Computed values

Formula, Space group, System, Theory, Remark, Result
monoclinic NbReGe2Si2, Cm, -, GGA-PBEsol, -, density of states within about 0.2 eV of the Fermi level 0.243 states/eV per atom
orthorhombic ordered Cd0.5Zn0.5O, Pmn21, "ordering with Pm symmetry, 50% of pairs unlike", GGA-PBEsol, -, volume 13.8 Å³/atom
monoclinic Ta2V2CN3, C2/m, -, GGA-PBEsol, -, mean distance from the V site to its 6 nearest neighbours 2.110 Å
orthorhombic Hf3WO8, Pmmm, -, WC, doubtful, density of states within about 0.4 eV of the Fermi level 0.392 states/eV per atom
trigonal W2Sn2S6TeSe, P3m1, -, rVV10, -, formation energy -0.34 eV/atom
hexagonal Eu2Rh9B6, P6/mmm, -, PBE+U, -, volume 14.0 Å³/atom
monoclinic ZrSi5C2Ge4, Pm, -, GGA-PBEsol, -, calculated band gap 0.00 eV
orthorhombic Fe2Pt3Ni3, Cmmm, at p = 20 GPa, GGA-PBE, -, magnetic moment 1.18 μB/atom
monoclinic ZrNb2PdSi4, Pm, -, PET-OMAD-S (machine-learned potential), -, lowest optical phonon at the zone centre (negative if imaginary) 98.03 cm⁻¹
CaCu5-type lanthanum pentanickel, -, -, GGA-PBEsol, -, density of states within about 0.2 eV of the Fermi level 1.060 states/eV per atom; spin polarisation near the Fermi level -22.22 %; largest spin moment on one atom 0.315 μB
tetragonal LaBiAl2O6, P42/mcm, -3% biaxial strain parallel to (001), GGA-PBEsol, -, electron effective mass 0.40 m_e
monoclinic ordered Sn0.125Si0.875, Pm, +1.5% biaxial (100) strain at constant perpendicular cell length, GFN1-xTB (tight binding), without LO-TO splitting, highest zone-center phonon 446 cm-1